First-principles data

Formula	System	Theory	Remark	A_iso(¹³C) [MHz]	¹³C anisotropic hyperfine parameter b (A∥ = a + 2b) [MHz]	N↑ − N↓ in the atom's Voronoi cell [electrons]	Integrated s spin density inside the atomic PAW sphere [electrons]	Integrated p spin density inside the atomic PAW sphere [electrons]
cubic diamond (C)	Hᵢ–Mg_C pair, charge +1, spin 1, about C3v symmetry, nucleus: C with 1 H at 1.01 Å and 3 C at 1.51 Å, 2.94 Å from the atom with the most spin	HSE06 hybrid DFT	-	-8.47	-0.46	-0.005	-0.002	-0.005
3C-CSi	point defect Pt_Si, 3C polytype, charge 0, spin 1, about Cs symmetry, nucleus: C with 3 Si at 1.84 to 1.88 Å and 1 Pt at 2.05 Å, 2.05 Å from the atom with the most spin	HSE06 hybrid DFT	the ground state is unsure	11.6	8.61	0.216	0.007	0.105